Computed values

According to rev-vdW-DF2, the GaSe-type Ga$_2$SeTe bilayer (upper layer Se-Ga-Ga-Te, lower layer Te-Ga-Ga-Se, from the bottom) sliding from AbbA BccB to AbbA CaaC stacking (sites lettered from the bottom, anions in capitals) (remark: not checked against measurements; sensitive to the choice of valence shells) has a Frenkel-Kontorova shear soliton energy of 0.704 eV/nm, a Frenkel-Kontorova tensile soliton energy of 1.125 eV/nm and a tensile domain wall width (Frenkel-Kontorova model) of 6.16 nm.
According to r2SCAN meta-GGA, an O atom (bonded to 2 In and 1 Zn; 3.56 Å from the defect) at interstitial H (charge +1; as a hydroxyl; nearest metals In at 2.6 Å, In at 2.7 Å, In at 2.7 Å, Zn at 2.8 Å and In at 2.9 Å) in amorphous InZnO_x (In/Zn = 2/1) (remark: not checked against measurements; a learned potential made the glass; includes a lasting rearrangement of the glass; without the cell's charged background, about 0.2 eV higher per unit of positive charge; with the core hole its sign may differ) has an initial-state ΔBE(O 1s) vs. the O mean in the defect-free film of -0.32 eV and a change in the atom's initial-state O 1s binding energy on introducing the defect of 0.07 eV.
At the r²SCAN+rVV10 level, the reaction Ti-O + NH3 → Ti-NH2 + H-O of one molecule with one Ti-O bond in amorphous TiSi2O6 (at one 1.79 Å bond picked as typical, with the attacked Ti bonded to 5 O, and the leaving O to 2 Ti at an angle of 120° to the bond, with the molecule beside it, before it reacts) (remark: a learned potential made the glass; other bonds change too) shows a net Bader charge of the titanium atom under attack of 2.31 e, a leaving O Bader charge of -1.06 e, a Bader charge q of the N from the incoming molecule of -1.25 e and an AIM charge on the hydrogen atom being transferred of 0.47 e.
According to PBEsol ΔSCF on r²SCAN+rVV10 geometries, a C atom (bonded to H, N and C, and to Zr of the surface) of intact adsorbed pyrrole on ZrO$_2$(-111) (monoclinic, hydroxylated, bridging OH at 4.5 nm⁻²) (coverage 0.75 per nm²) (remark: its lab check passed, but had no case like this) has a C 1s binding energy (referenced to the vacuum level of the adsorbate-free surface, calibrated to one measured line) of 289.80 eV.
At the transition-state theory with Eckart tunneling on PBE0-D3(BJ)//ωB97X-D3(BJ) level, the gas-phase formation of SiH$_2$ClN(CH$_3$)$_2$ and TiHCl$_3$ from SiH$_3$N(CH$_3$)$_2$ and TiCl$_4$ via ligand exchange (remark: not checked against measurements) shows a log₁₀[k$_∞$(100 °C)/(cm³ molec⁻¹ s⁻¹)] of -22.2, a log₁₀[k$_∞$(200 °C)/(cm³ molec⁻¹ s⁻¹)] of -20.9, a log₁₀[k$_∞$(300 °C)/(cm³ molec⁻¹ s⁻¹)] of -20.1 and a log₁₀[k$_∞$(400 °C)/(cm³ molec⁻¹ s⁻¹)] of -19.4.
At the DFT (PBEsol) level, perovskite SrTiO$_3$ with 2 Sr replaced by Na and 2 Ti by Nb in a supercell of 8 formula units (one quasi-random cell, stress-free, space group P1, pseudocubic axes a ≤ b ≤ c) (remark: not checked against measurements; functionals give different space groups) shows an a of 3.900 Å, a b-axis length of 3.903 Å, a lattice parameter c of 3.908 Å, a V/Z of 59.48 Å^3, a mean interoctahedral B–X–B bond angle of 167.0 degrees and a largest cell-angle deviation Δθ$_{max}$ from 90° of 0.1 degrees.
At the transition-state theory on RPBE with PBEsol's prefactor level, a single Fe adatom at an A step (with a square microfacet) of Pt(111) (remark: the same calculation in r2SCAN+rVV10 missed its lab check on barriers) shows an interlayer mass-transport rate per path, hopping mechanism, downward, at 25 °C of 16000 s⁻¹, an interlayer mass-transport rate per path, hopping mechanism, downward, at 100 °C of 730000 s⁻¹, an interlayer mass-transport rate per path, hopping mechanism, downward, at 250 °C of 5.8e+07 s⁻¹ and an interlayer mass-transport rate per path, hopping mechanism, downward, at 400 °C of 6.6e+08 s⁻¹.
According to r2SCAN meta-GGA, Fe on Si's site at the perfect 60° dislocation in Si (space group Fd-3m) (Burgers vector 1/2⟨110⟩, line along ⟨110⟩, glide plane (111), core structure: glide set, with a 5/7 ring and its core atoms paired along the line, one defect per 15.4 Å of line) (remark: this method missed its lab check; the clean dislocation would itself be charged) has a dislocation binding energy with the Fermi level at the middle of the band gap, positive if attractive, defect charge -1 in the bulk and 0 at the dislocation core of 1.54 eV.
According to PBEsol on r²SCAN geometries, a single Ni interstitial in borosilicate glass containing four B per 15 Si atoms (mean over cells' lowest sites) (remark: not checked against measurements; the glass is a bond-switching model) has a (2+/+) defect level above the top of the valence band of 0.62 eV, a (+/0) defect level above the top of the valence band of 2.88 eV and a (0/-) defect level above the top of the valence band of 4.23 eV.
According to one-shot HSE06 on r²SCAN+rVV10 orbitals and geometries, a slab model of the orthorhombic Pca21 Hf$_{0.5}$Zr$_{0.5}$O$_2$ (001) surface (free-standing, 6 cation layers) (polar axis c, Hf and Zr in alternate planes, with 1 × (3 O replaced by 2 N) on each face per 26 Å² cell, faces named by its polarization as cut) (remark: not checked against measurements; the film left that phase as it relaxed, and what it became depends on the search; the k-mesh can miss a band edge) has an IE of the P⁻ face of 6.03 eV, an electron affinity of the positive polar surface of 3.70 eV, an EA (negative polar face) of 2.25 eV and a computed band gap (counting any surface states) of 3.78 eV.
At the PBEsol ΔSCF on HSE06 geometries level, an O atom (bonded to 2 Si at 1.60 to 1.69 Å with an angle of 115°; 2.3 Å from the defect's centre; 2.8 Å into the amorphous SiO2 from the interface at the Si face (0001) of 4H-SiC) at interstitial H (charge -1; 3.1 Å into the amorphous SiO2 from the interface at the Si face (0001) of 4H-SiC) in a stack of nitrided SiO$_2$ on the (0001) and (000-1) faces of 4H-SiC (remark: atoms' shifts narrowly missed their lab check; one small model of the interface) shows an O 1s core-electron binding energy shift (ΔCEBE), zeroed at the interior average of the amorphous SiO$_2$ film without the defect of -2.10 eV, a ΔE$_{init}$(O 1s) relative to the mean binding energy inside defect-free a-SiO$_2$ of -1.65 eV and a ΔBE(O 1s), final-state component, w.r.t. avg. BE inside defect-free a-SiO$_2$ of -0.45 eV.
According to DFT (PBEsol), Nb_5 on bare Ge(100)-p(2×2) featuring buckled surface dimers, no passivation (lowest form found, unreacted with the surface) (remark: the same calculation in r2SCAN+rVV10 missed its lab check; an atom lies within the surface; rests on an intact structure that is metastable against reacting with the surface) has a formation energy per atom with respect to bulk metal of 0.96 eV and an energy required to break up into separate 3- and 2-atom clusters on the surface of 0.94 eV.
According to r²SCAN+rVV10, a loss peak (mostly the O-H stretch of OH bonded to Si and Zr) in the infrared difference spectrum (after less before, reacting groups only, field normal to the surface, 20 cm-1 line width) of the step Zr-O-H* + Hf(NMe2)4 → Zr-O-Hf(NMe2)3* + HNMe2 (earlier: ZrCl4 binds at O-H and loses Cl as HCl, then H2O replaces the grafted group's Cl with OH, releasing HCl (three times)) on SiO$_2$(101) (α-cristobalite, 4.9 single silanols/nm²) (1.6 nm² cell) (remark: such values missed their lab check in r2SCAN+rVV10; the product may have lower forms) has a harmonic frequency ω of 3702 cm-1.
According to rev-vdW-DF2, the reaction Ru(Me-amd)(CO)2* → Ru(CO)2* + Me-amd* on Al/Ru-terminated RuAl(110) (Me-amd: N,N'-dimethylacetamidinate) (remark: this method puts whole depositions too far uphill) has a reaction energy for separately adsorbed reactants and products of 0.04 eV.
At the HSE06 (relaxed in HSE06) level, a single F-for-O substitution in an amorphous oxide with cation composition In:Ga:Zn = 1:2:1 (at an O site originally bonded to Ga at 1.84 Å, Ga at 1.87 Å, Zn at 2.33 Å) (remark: a learned potential made the glass; not checked against measurements; one site in one model) shows a Fermi level, counted upwards from the conduction band minimum, at which the ion takes two electrons and parts into a neutral O vacancy and a distant ion (charge +1) of 0.53 eV.
At the transition-state theory with Eckart tunneling on ωB97M-V//ωB97X-D3(BJ) level, the gas-phase ligand exchange via proton transfer TaI$_5$ + HN(CH$_3$)$_2$ → Ta(N(CH$_3$)$_2$)I4 + HI (remark: this method missed its lab check on rates; part of the path wasn't followed, so the barrier may be higher) shows a log₁₀[k$_∞$(100 °C)/(cm³ molec⁻¹ s⁻¹)] of -17.9, a log₁₀[k$_∞$(200 °C)/(cm³ molec⁻¹ s⁻¹)] of -17.4, a log₁₀[k$_∞$(300 °C)/(cm³ molec⁻¹ s⁻¹)] of -17.0 and a log₁₀[k$_∞$(400 °C)/(cm³ molec⁻¹ s⁻¹)] of -16.7.